Formula & Case & Theory & Remark & Result \\
\hline
bare TiN(100) & surface N atom (bonded to 5 Ti; level with the surface's top heavy atom; one of 13 alike) & PBEsol ΔSCF on r2SCAN+rVV10 geometries & its lab check passed, but had no case like this & core-level N 1s binding energy (from the Fermi level, calibrated to one measured line) 397.05 eV; core-level N 1s binding-energy shift (relative to the substrate's own line) -0.39 eV \\
amorphous Si3N4 with NH2 and NH surface densities of 4.3 and 4.3 nm⁻², respectively & N atom (bonded to 2 C and Mo; 3.1 Å above the adsorbate-free surface's top heavy atom; one of 2 alike) of intact adsorbed Mo(NMe2)4, surface coverage 0.86 nm⁻² & PBEsol ΔSCF on r2SCAN+rVV10 geometries & its lab check passed, but had no case like this; one small patch, and a learned potential made the glass; the surface is metastable, as it has a lower form; partly dissociated, with a bond stretched by over 18%; a bond of the surface opens & core-level N 1s binding energy (from the vacuum level of the adsorbate-free surface, calibrated to one measured line) 403.14 eV; core-level N 1s binding-energy shift (relative to the substrate's own line) 1.98 eV \\
O(2×1)/Mo(110) with threefold-hollow adsorption at θ_O = 0.5 & N atom (bonded to 2 H and N, and to Mo of the surface; one of 2 alike) of intact adsorbed N2H4, surface coverage 0.89 nm⁻² & r2SCAN ΔSCF on r2SCAN+rVV10 geometries & - & core-level N 1s binding energy (from the Fermi level, calibrated to one measured line) 401.23 eV \\
SiO2 (amorphous, dried, strained and exposed Si, free OH: 1.4/nm²) & N atom (in C6H16HfN2; bonded to 2 C and Hf, and to Si of the surface) of reacted Hf(NEtMe)4 (split into C6H16HfN2 (on O and Si) and 2 × C3H8N (on Si)), surface coverage 0.69 nm⁻² & PBEsol ΔSCF on r2SCAN+rVV10 geometries & its lab check passed, but had no case like this; one small patch, and a learned potential made the glass; the surface is metastable, as it has a lower form; other products may be lower & core-level N 1s binding energy (from the vacuum level of the adsorbate-free surface, calibrated to one measured line) 404.64 eV \\
pristine ruthenium (0001) substrate & N atom (in C5H16NSi2; bonded to H and 2 Si, and to Ru of the surface) of reacted SiMe3(NHSiMe3) (split into C5H16NSi2 (on Ru) and CH3 (on Ru)), surface coverage 0.99 nm⁻² & r2SCAN ΔSCF on r2SCAN+rVV10 geometries & its lab check passed, but had no case like this; other products may be lower & core-level N 1s binding energy (from the Fermi level, calibrated to one measured line) 397.95 eV \\
pristine rhodium (111) substrate & N atom (in C2H6N; bonded to 2 C, and to 2 Rh of the surface) of the adsorbed product of the step Hf(NMe2)4 → Hf(NMe2)3* + NMe2*, surface coverage 1.01 nm⁻² & PBEsol ΔSCF on r2SCAN+rVV10 geometries & its lab check passed, but had no case like this; the product may have lower forms & core-level N 1s binding energy (from the Fermi level, calibrated to one measured line) 398.67 eV \\
Si(100)(2×1) with 0.5 ML OH and 0.5 ML H paired on each dimer, with OH confined to one side of the row & N atom (bonded to 2 C and Ta; N-C 1.45 Å, N-Ta 2.06 Å; one of 4 alike) of intact adsorbed Ta(NMe2)5, surface coverage 0.85 nm⁻² & HSE06 ΔSCF on r2SCAN+rVV10 geometries & its lab check passed, but had no case like this & core-level N 1s binding energy (from the vacuum level of the adsorbate-free surface, calibrated to one measured line) 402.00 eV \\
hydroxylated monoclinic HfO2(001), with 7.6 bridging OH per nm² & N atom (in C6H17HfN2O; bonded to 2 C and Hf; one of 2 alike) of the adsorbed product of the step O-Hf(NEtMe)3* + H2O → O-Hf(NEtMe)2(OH)* + HNEtMe (earlier: Hf(NEtMe)4 binds at O-H and loses NEtMe as HNEtMe), coverage 0.95 per nm² & HSE06 ΔSCF on r2SCAN+rVV10 geometries & its lab check passed, but had no case like this; the product may have lower forms & core-level N 1s binding energy (from the vacuum level of the adsorbate-free surface, calibrated to one measured line) 402.32 eV \\
pristine AlN(10-10) & surface N atom (bonded to 3 Al, and to Si of the adsorbate; 0.2 Å above the adsorbate-free surface's top heavy atom) beside reacted SiMe2(NMe2)2 (split into C4H12NSi (on Al and N) and C2H6N (on Al)), surface coverage 1.08 nm⁻² & PBEsol ΔSCF on r2SCAN+rVV10 geometries & its lab check passed, but had no case like this; other products may be lower & core-level N 1s binding energy (from the vacuum level of the adsorbate-free surface, calibrated to one measured line) 402.19 eV; core-level N 1s binding-energy shift (relative to the substrate's own line) 0.84 eV \\